DFT results

Formula	System	Method	Remark	Result
gallium nitride (GaN)	Ge_N defect, ground-state structure at each charge state q	HSE06	not checked against measurements	change in formation energy at a hydrostatic volume change of -1.5% (charge -1, Fermi level at the valence band top) 369 meV; change in formation energy at a hydrostatic volume change of +1.5% (charge -1, Fermi level at the valence band top) -362 meV; change in formation energy at -2% biaxial strain in the (001) plane (charge -1, Fermi level at the valence band top) 657 meV; change in formation energy at +2% biaxial strain in the (001) plane (charge -1, Fermi level at the valence band top) -796 meV; change in formation energy at -1% strain under uniaxial stress along [100] in the most favourable orientation (charge -1, Fermi level at the valence band top) 73 meV; change in formation energy at +1% strain under uniaxial stress along [100] in the most favourable orientation (charge -1, Fermi level at the valence band top) -150 meV
a-In–Ga–Zn–O with cation ratio In:Ga:Zn = 1:3:2	Ga atom (neighbours O at 1.82, 1.87 and 1.88 Å; nearest metal Zn at 2.92 Å; 1.76 Å from the defect) with the most spin in its sphere at an O vacancy (charge +1; the missing O was bonded to 3 In and 1 Ga; nearest metals Ga at 1.8 Å, In at 2.4 Å, In at 2.5 Å, In at 2.6 Å and Zn at 3.0 Å)	r²SCAN	a learned potential made the glass; this form is never the stable one in HSE06	net s spin on the atom (in its PAW sphere) 0.100 electrons; net p spin on the atom (in its PAW sphere) 0.100 electrons; net d spin on the atom (in its PAW sphere) 0.003 electrons